Calculated properties

When Mg on Hf's site next to Si on Hf's site in monoclinic HfO2 (P21/c) (charge -2, C1 symmetry) is calculated with RPBE at r2SCAN's lattice, the average distance between the defect Si atom and 4 neighboring O atoms is 1.684 Å.
When Si on Ga's site in InGaZnO4 (P2/m) (Ga and Zn ordered in rows, charge +1, Cs symmetry) is calculated with RPBE at r2SCAN's lattice, the average distance between the defect Si atom and 4 neighboring O atoms is 1.676 Å.
We ran RPBE at r2SCAN's lattice on Nb on Zr's site next to Si on Zr's site in monoclinic ZrO2 (P21/c) (charge -1, C1 symmetry) and found that its average distance between the defect Si atom and 4 neighboring O atoms is 1.689 Å.
We ran PBEsol at r2SCAN's lattice on Si(Ga) in monoclinic Ga2O3 (charge +1, at a 4-fold site of Ga, Cs symmetry) and found that its average distance between the defect Si atom and 4 neighboring O atoms is 1.662 Å.